Calculated properties

## Be and Hf co-doped wurtzite GaN (4.17% and 4.17% of cation sites, respectively), stress-free, one quasi-random Ga44Be2Hf2N48 cell, lowest unconstrained path found for polarization reversal in 48 formula units
DFT-PBEsol results
remark: not checked against measurements
ferroelectric switching barrier: 107.7 meV per formula unit

## reaction Cu(P(CH3)3)(Cp)* + H* → Cu(P(CH3)3)* + CpH* on Al/Cu-terminated θ-CuAl2(101)
RPBE//rev-vdW-DF2 results
remark: this method puts whole depositions too far uphill; a bond is so stretched that an adsorbate may be little more than its pieces
ΔE_rxn (species adsorbed separately): -0.42 eV

## zinc-blende SiGe, Va_{Ge}–O_{i} pair, an ordered alloy, net spin 0 μB at charge 0 and 1 μB at charge -1, in a metastable form at charge -1
HISS results
remark: such values missed their lab check
vertical PL energy, conduction band electron captured by the defect at q = 0: 0.39 eV
vertical photoionisation energy for electron release from charge state -1: 0.75 eV
vertical transition energy for radiative hole capture, initial charge state -1: 0.60 eV
vertical excitation energy from the VBM to the defect level, initial charge state 0: 0.96 eV

## aqueous cleavage of the Hf-O bond of Hf(OSiH3)2(OH)-OSiH3 (a cluster model of a silicate of Hf) by water, 3 further explicit waters, in pure water, hydrolysis
PBE0-D3(BJ)/SMD//B3LYP-D4 results
remark: this method missed its lab check; the metal has fewer neighbors than in many solids, so may react far more easily than its film; the metal may hold too few waters; ωB97M-V's barriers on metals are below measured ones; forms with a further bridge, which can be much lower, were left out
overall free-energy barrier ΔG‡ (25 °C, largest climb from the reactants or any earlier minimum): 50.1 kJ mol⁻¹
log10 of the Eyring rate constant per bond (s⁻¹) in pure water at 25 °C: 4.0

## AlH(CH3)2 adsorbed on Al/Ni-terminated NiAl(110) precovered with 3.0 (EtCp) per nm², 1.64 nm² cell
r2SCAN+rVV10//rev-vdW-DF2 results
remark: the same calculation in rev-vdW-DF2 missed its lab check on clean surfaces; the clean surface's cell may differ in width
change in adsorption energy relative to the clean surface (positive = weaker binding): 0.51 eV

## unpassivated clean InSb(110) surface, reaction Sb(CH3)3(g) → Sb(CH3)2* + CH3* (dissociative adsorption; Sb(CH3)2 goes to the Sb atom and CH3 to the In atom) at two bonded surface atoms (bare In and bare Sb), 1.80 nm² cell
transition-state theory on rev-vdW-DF2//r2SCAN+rVV10 results
remark: r2SCAN+rVV10 missed its lab check on barriers
log10 of the reaction rate per free site in s⁻¹ from the gas at 1 Torr and 300 °C: -7.4
log10 of the reaction rate per free site in s⁻¹ from the gas at 1 Torr and 400 °C: -6.2
log10 of the reaction rate per free site in s⁻¹ from the gas at 1 Torr and 500 °C: -5.3
log10 of the rate coefficient in s⁻¹ for crossing the barrier out of the adsorbed state at 300 °C: -1.7
log10 of the rate coefficient in s⁻¹ for crossing the barrier out of the adsorbed state at 400 °C: 0.4
log10 of the rate coefficient in s⁻¹ for crossing the barrier out of the adsorbed state at 500 °C: 1.9

## dissociation of adsorbed H2 into 2 adsorbed H on Al-terminated Al3Ta(110) precovered with Al at 17.2 atoms/nm², 1.4 nm² cell
harmonic transition-state theory on RPBE//rev-vdW-DF2 results
remark: a stray imaginary mode, so a lower structure may lie near
log10(k1/s⁻¹), forward step, T = 200 °C: -3.0
log10(k1/s⁻¹), forward step, T = 300 °C: -0.8
log10(k1/s⁻¹), forward step, T = 400 °C: 0.7

## C-type Y2O3, N_{O}–N_{O} pair, charge +3, spin 1/2, about C1 symmetry, nucleus: O with 4 Y at 2.28 to 2.31 Å, 3.66 Å from the atom with the most spin
DFT-HSE06 results
Np↑ − Np↓ in the atom's PAW sphere: 0.011 electrons

## elementary step Ti(CH3)Cl3* + SiCl3* → Ti(CH3)Cl2* + SiCl4* on Si/Ti-terminated Ti5Si3(0001)
RPBE//rev-vdW-DF2 results
remark: the program warned about an electronic state; the path may rise further; only an estimate, as no saddle converged
ETS − EIS, with the reactants adsorbed separately as the initial state: 3.30 eV

## RuAl in No. 221, point defect I_{i}, another low site, I takes a site of Al and pushes that atom out, I next to 7 Ru and 5 Al, host Al/Ru displaced off the lattice sites, 0.13 Å from the nearest ideal Al site
RPBE on rescaled r2SCAN geometries results
remark: not checked against measurements; the lowest interstitial has a host atom off its site, which may take a high barrier to reach; the small cell strains the interstitial, raising its energy
ZPE-uncorrected site energy measured from the r2SCAN-preferred iodine site (coordination of 8 Ru and 5 Al, host aluminum displaced off the lattice sites): 0.19 eV

## bare, unpassivated (100) TiN, surface Ti atom (bonded to 5 N, and to Cl of the adsorbate; 0.1 Å above the adsorbate-free surface's top heavy atom) beside the adsorbed product of the step BCl3 → BCl2* + Cl*, coverage 0.86 per nm²
PBEsol ΔSCF on r2SCAN+rVV10 geometries results
remark: its lab check passed, but had no case like this; its calibration, in a metal, may not carry over; the product may have lower forms
Ti 2p3/2 binding energy (referenced to the Fermi level, calibrated to one measured line): 455.19 eV

## gaseous SiCl3(iPr-amd)⁻, doublet, anion of: trichloro(N,N'-diisopropylacetamidinato)silane
ωB97X-D3(BJ) results
charge on the Si atom from Hirshfeld population analysis (HPA): 0.35 e
minimum Hirshfeld charge on a single Cl atom: -0.26 e
most positive Hirshfeld charge on a single Cl atom: -0.22 e
ligand Hirshfeld charge, N,N'-diisopropylacetamidinate: -0.62 e
Hirshfeld spin population on the Si atom: 0.06
Hirshfeld spin population per Cl atom: 0.01